Calculated properties

We ran r²SCAN+rVV10 on Ag<sub>2</sub>PdAuI<sub>6</sub> (space group P-1) and found that its volume is 32.3 Å³ per atom.